Calculated properties

crystal & case & functional & remark & result \\
\hline
the gas-phase reaction Pt(iPr-amd)2 + H2O → Pt(OH)(iPr-amd) + HiPr-amd & iPr-amd: N,N'-diisopropylacetamidinato & transition-state theory on ωB97M(2)//PBE0-D3(BJ) & not checked against measurements; the saddle lies below the separated products; the barrier from the reactants' complex may be much higher & base-10 logarithm of the per-molecule reaction rate in s⁻¹ at 200 °C and p(co-reactant) = 100 Pa -5.9; base-10 logarithm of the per-molecule reaction rate in s⁻¹ at 300 °C and p(co-reactant) = 100 Pa -4.5; base-10 logarithm of the per-molecule reaction rate in s⁻¹ at 400 °C and p(co-reactant) = 100 Pa -3.6 \\
dried amorphous SiO2, with strained, exposed Si and 1.4 free OH per nm² & C atom (in CH3; bonded to 3 H, and to Si of the surface) of reacted AlMe3 (split into C2H6Al (on O) and CH3 (on Si)), coverage 0.69 per nm² & HSE06 ΔSCF on r2SCAN+rVV10 geometries & its lab check passed, but had no case like this; one small patch, and a learned potential made the glass; the surface is metastable, as it has a lower form; other products may be lower & carbon 1s ionisation energy referred to the adsorbate-free surface's vacuum level after calibration against a single measured line 290.49 eV \\
isolated slab with 6 metal-atom layers built from bulk ferroelectric Pca21 HfO$_2$ in the (010) orientation & polar c axis, +1.5% in-plane biaxial strain, unpassivated & HSE06 on r2SCAN+rVV10 geometries & this method missed its lab check; it may have no barrier to the lower form; only metastable; the k-mesh can miss a band edge & mean bulk-based ionization potential (IP) of the top and bottom surfaces 8.71 eV \\
AlCl3 adsorbed on bare CoSi2(111), ending in a Si-Co-Si trilayer & coverage 0.91 per nm², intact & r2SCAN+rVV10 & - & shortest bond from adsorbate Al to surface Co 2.36 Å; shortest bond from adsorbate Cl to surface Si 2.34 Å; maximum change in Al–Cl bond length upon adsorption 0.220 Å \\
surface step Al(C$_2$H$_5$)* + H* → Al* + C$_2$H$_6$* on the Al/Ir-terminated IrAl(110) surface & - & r2SCAN+rVV10//rev-vdW-DF2 & the same calculation in rev-vdW-DF2 missed its lab check & E$_{TS}$ − E$_{IS}$, with the reactants adsorbed separately as the initial state 1.90 eV \\
MgAl$_2$O$_4$ in non-crystalline form & reaction Al-O + H2O → Al-OH + H-O of one molecule with one Al-O bond, lowest identified by screening such bonds & PBE0-D3(BJ) on r2SCAN+rVV10 geometries & barely checked against measurements; a learned potential made the glass; probably about 0.2 eV too low, to judge by coupled cluster on molecules; the search is unsure in glasses with a metal; the molecule may have easier ways to react & relative TS energy ΔE$_{TS}$ (w.r.t. the gas-phase reactant and guest-free glass) -0.08 eV \\
Si-Ge bond breaking by HF(aq) in SiGe modeled as a SiH$_3$-GeH$_3$ cluster & extra explicit waters: 3, etchant: 1 M, mechanism: associative & LC-ωPBE-D3(BJ)/SMD//B3LYP-D4 & this method missed its lab check; ωB97M-V's barriers for Ge and SiGe are far above those from measured etch rates & effective activation Gibbs energy at 25 °C (maximum rise above the lowest preceding minimum, reactants included) 101.2 kJ mol⁻¹; base-10 logarithm of the per-bond Eyring rate in s⁻¹ at 25 °C and an etchant concentration of 1 mol L⁻¹ -4.9 \\
the gas-phase dissociation BF(NH2)2⁺ → BF(NH2)⁺ + NH2 & - & ωB97M-V//ωB97X-D3(BJ) & not checked against measurements & dissociation energy at 0 K 3.03 eV \\
InGaZnO$_4$ (amorphous, low density, 5.53 g/cm³) & Ga atom (bonded to 4 O; to 5 O without the defect; 2.55 Å from the defect) at an O vacancy holding one H (charge +1; as H on metal; the missing O was bonded to 1 In, 2 Ga and 1 Zn; nearest metals Ga at 1.7 Å, In at 2.5 Å, Ga at 2.6 Å, Zn at 2.7 Å and Ga at 3.4 Å) & DFT-r2SCAN & such values missed their lab check; a learned potential made the glass & C_Q(⁷¹Ga) -9.3 MHz; electric-field-gradient (EFG) asymmetry η 0.81 \\
SiN:H (Si-rich, amorphous, H content 13 at.%, model Si$_{52}$N$_{56}$H$_{16}$) & reaction Si-H + H2O → Si-OH + H2 of one molecule with one Si-H bond, at one 1.49 Å bond picked for a low transition state, with the attacked Si bonded to 1 H, 2 N and 1 Si, and the leaving H to 1 Si & PBE0-D3(BJ) on r2SCAN+rVV10 geometries & the glass is a bond-switching model & calculated Γ-point band gap of the cell before the molecule is introduced 4.08 eV; calculated cell bandgap at the Γ point with the molecule adjacent, prior to reaction 4.15 eV; calculated Γ-point band gap of the cell at the transition state 4.12 eV; calculated supercell band gap at Γ in the product state 4.08 eV \\
wz-AlN & (0001) film, -3% biaxial strain, homogeneous polarization switching via the h-BN-like structure & r2SCAN+rVV10 & this method missed its lab check; real films switch at far lower fields & intrinsic E$_c$ from the steepest slope of the path (forward) 53.7 MV/cm; intrinsic coercive field for backward switching, from the steepest slope of the energy path 53.9 MV/cm \\
otherwise H-covered Si(110) & band of the Si-H stretch of SiH bonded to Ge and two Si (one mode per cell) at the reacting site before the step SiH4(g) → SiH3* + H* (at two bonded surface atoms (bare Ge and bare Ge)), 1.3 nm² cell & r2SCAN+rVV10 & - & harm. freq. 2129 1/cm; fundamental frequency in the Morse oscillator model 2048 1/cm; harmonic wavenumber with deuterium substituted for hydrogen 1531 1/cm \\
hydrolysis of SiH$_2$(GeH$_3$)–GeH$_3$ (a cluster mimicking SiGe) at the Si–Ge bond promoted by HF(aq) & 3 more waters included explicitly, 1 mol dm⁻³ etchant, proceeds directly with no adduct & r2SCAN-D4/SMD//B3LYP-D4 & this method missed its lab check; ωB97M-V's barriers for Ge and SiGe are far above those from measured etch rates & effective activation Gibbs energy at 25 °C (maximum rise above the lowest preceding minimum, reactants included) 117.5 kJ mol⁻¹; base-10 logarithm of the per-bond Eyring rate in s⁻¹ at 25 °C and an etchant concentration of 1 mol L⁻¹ -7.8 \\
Si$_4$O$_5$N$_2$ in non-crystalline form & one CO molecule & rev-vdW-DF2 on r2SCAN+rVV10 geometries & not checked against measurements; a learned potential made the glass; for the intact gas, which may also react with the glass; in some cells a lower site may be missing & migration barrier from the lowest-energy site to the highest saddle point on the most favorable path through the glass, median across 5 simulation cells 1.85 eV \\
4H phase of BaTiO$_3$ & stress σ = 0 & DFT (LDA) & not checked against measurements; the 4H hexagonal cell's phonons weren't tested & excess energy over the perovskite form 245.5 meV per formula unit \\
single adatom of Ru at a step of type A (square microfacet) on Ru(0001), its edge row having Ti in every third site & - & DFT-PBEsol & the adatom is metastable, as it's lower once it enters or rearranges the surface; the added element's arrangement is assumed & distance to the nearest Ru atom at the step's foot 2.46 Å; q$_{Bader}$ at the step foot -0.05 e; magnitude of the Hirshfeld spin moment at the step's foot 0.00 μB \\